First-principles data

| Crystal | Case | Method | Remark | Dissociation barrier of adsorbed CO2 (RPBE) [eV] | Transition-state energy ETS for dissociative adsorption of CO2 with the RPBE functional [eV] | Dissociative chemisorption energy of CO2 with fragments on neighbouring sites at the RPBE level [eV] |
|---|---|---|---|---|---|---|
| chalcopyrite GeMgSb2 | (110) face | RPBE | on (110), C next to Mg, O to Mg and Sb | 1.35 | 1.25 | 0.55 |